Calculated properties

## GaScF<sub>6</sub> in Fm-3m
LDA results
enthalpy of formation: -3.5 eV per atom

## AlGa<sub>2</sub>AsSb<sub>2</sub> in I-4m2, uniaxial strain ∥ [110]: -1%
HSE06 results
V/N: 22 Å³/atom

## CuAuY<sub>2</sub> in P4/mmm
PBEsol results
bulk modulus B: 88 GPa

## TlLaSe<sub>2</sub> in P6<sub>3</sub>/mmc
PET-OMAD-S (machine-learned potential) results
elastic constant C<sub>44</sub>: 19.40 GPa
Poisson's ratio (Voigt–Reuss–Hill average): 0.376
speed of sound (longitudinal, polycrystalline): 2.692 km s⁻¹
isotropic aggregate V<sub>S</sub>: 1.198 km s⁻¹
Debye temperature derived from elastic moduli: 128.5 K

## InIrZrMg in F-43m
HSE06 results
V/N: 18 Å³/atom

## SnPbSSe in C2/m
vdW-DF2 results
V/N: 30 Å³/atom

## NiMoTi<sub>2</sub> in Cmmm
r2SCAN results
N(E) within ~0.4 eV of E<sub>F</sub>: 0.875 states/eV per atom
maximum phonon frequency at Γ (simulation cell): 309.5 1/cm

## NbSrNO<sub>2</sub> in I4cm, uniaxial strain ∥ [110]: +0.5%
HSE06 results
remark: without LO-TO splitting
top zone-centre optical mode: 961 1/cm

## GaTiSc<sub>2</sub> in P4/mmm
r2SCAN results
enthalpy of formation: -0.3 eV per atom

## NbCs<sub>2</sub>OF<sub>5</sub> in I4mm
MACE-MPA-0 (machine-learned potential) results
frequency of the lowest Γ-point optical mode (negative values denote imaginary frequencies): 16.34 1/cm

## CrV<sub>4</sub> in R-3m, +0.75% [11-20]/[0001] shear strain
PBEsol results
N(E) within ~0.2 eV of E<sub>F</sub>: 1.367 states/eV per atom
E(ε) − E(0): 0.191 meV/atom
τ<sub>shear</sub>: 0.608 GPa

## LuNbO<sub>4</sub> (lutetium orthoniobate) in Cmcm
PBEsol results
computed VBM–CBM gap: 4.2 eV

## wurtzite AlN in P63mc
revTPSS results
computed VBM–CBM gap: 4.1 eV
experimental value: band gap 6.3 eV (direct)

## RuCoCaGe<sub>2</sub> in I-4m2
PBEsol+DMFT results
max. long-lived d moment (PM state): 0.162 Bohr magnetons
largest instantaneous d-shell moment m<sub>inst</sub>: 1.428 Bohr magnetons
mass enhancement factor: 1.237

## Cu<sub>3</sub>MnNi<sub>4</sub> in Fmm2
PBEsol results
computed VBM–CBM gap: 0.0 eV

## Cd<sub>4</sub>BeSeTe<sub>4</sub> in Imm2
r2SCAN results
remark: without LO-TO splitting
top zone-centre optical mode: 415 1/cm

## VRbOBr<sub>4</sub> in C2
WC results
remark: doubtful: it includes the strain energy of another functional's geometry
enthalpy of formation: -1.4 eV per atom

## BiAlCa<sub>2</sub>O<sub>6</sub> in I4/m
r2SCAN results
enthalpy of formation: -2.5 eV per atom

## ScIrSn in F-43m
r2SCAN results
enthalpy of formation: -0.8 eV per atom

## Cu<sub>8</sub>WCr in P2/m
r2SCAN+rVV10 results
remark: doubtful: the cell and its end members may not have kept one structure
mixing energy relative to WCu<sub>4</sub> and CrCu<sub>4</sub> in the R-3m structure: -13.45 meV/atom

## Mg2AuCu in Fm-3m
LDA results
N(E) within ~0.2 eV of E<sub>F</sub>: 0.273 states/eV per atom
⟨v<sub>F</sub>⟩: 12.14 10⁵ m/s
modulus of rigidity (Hill average): 34.65 GPa
polycrystalline Young's modulus (Hill): 92.75 GPa
elastic constant C<sub>11</sub>: 111.1 GPa
elastic constant C<sub>12</sub>: 87.86 GPa

## ZrSi2-type hafnium disilicide, +0.5% isotropic strain within the (010) plane
r2SCAN results
remark: without LO-TO splitting
top zone-centre optical mode: 448 1/cm

## TaLi<sub>3</sub>Se<sub>2</sub>Te<sub>2</sub> in Cmm2, uniaxial strain ∥ [010]: +1.5%
r2SCAN results
frequency of the lowest Γ-point optical mode (negative values denote imaginary frequencies): 40.57 1/cm
orientationally averaged electronic relative permittivity ε<sub>r</sub>,∞: 3.630
mean long-wavelength refractive index: 1.905

## Co<sub>2</sub>N (dicobalt nitride) in Pnnm, +3.6% [010]/[100] shear strain
HSE06 results
N(E) within ~0.2 eV of E<sub>F</sub>: 0.415 states/eV per atom
E(ε) − E(0): 5.749 meV/atom
τ<sub>shear</sub>: 5.915 GPa

## InGa3AlSb5 in R3m
vdW-DF-cx results
V/N: 30 Å³/atom

## In3S in R-3m
r2SCAN results
remark: doubtful: two programs disagree under PBEsol
unit-cell parameter c: 23.19 Å

## CaPtMnSi2 in I-4m2
PBEsol results
elastic constant C<sub>13</sub>: 95.49 GPa
elastic constant C<sub>33</sub>: 172.3 GPa
elastic constant C<sub>44</sub>: 74.35 GPa
maximum atom-resolved spin moment: 1.368 Bohr magnetons
Poisson's ratio (Voigt–Reuss–Hill average): 0.277
speed of sound (longitudinal, polycrystalline): 5.536 km s⁻¹

## Sc2SiO5 in Cmc21
HSE06+BSE results
E<sub>B</sub> of the lowest-lying direct exciton: 1.050 eV
energy of the lowest optically active exciton: 5.274 eV
index of refraction n at a wavelength of 589 nm accounting for electron-hole attraction: 1.914
experimental value: Sc2SiO5 (monoclinic C2/c): refractive index 1.82 (single crystal, least principal value)

## KAlTe2 in I4/mcm
PET-OMAD-S+D3(BJ) (machine-learned potential) results
maximum phonon frequency at Γ (simulation cell): 340.4 1/cm

## CuF<sub>3</sub> (copper trifluoride) in P6<sub>3</sub>22, -3% isotropic strain within the (10-10) plane
GAM results
E(ε) − E(0): 8.618 meV/atom
mean in-plane normal stress in the tension-positive convention: -3.767 GPa

## BiZrSc in P4/nmm
HSE06 results
N(E) within ~0.2 eV of E<sub>F</sub>: 0.647 states/eV per atom
modulus of rigidity (Hill average): 36.36 GPa
polycrystalline Young's modulus (Hill): 95.35 GPa
elastic constant C<sub>11</sub>: 110.1 GPa
elastic constant C<sub>12</sub>: 69.73 GPa
elastic constant C<sub>13</sub>: 59.48 GPa

## TiTa<sub>2</sub>Si<sub>2</sub>C<sub>5</sub> in P3m1, -1.5% isotropic strain within the (11-20) plane
r2SCAN results
unit-cell edge length a: 3.212 Å
unit-cell parameter c: 13.42 Å
crystallographic density D<sub>x</sub>: 7.187 g/cm³
avg. NN distance r<sub>NN</sub>: 1.958 Å
minimum distance from Ti to its nearest neighbors: 1.972 Å
d<sub>max</sub> from Ti to its first coordination shell: 2.079 Å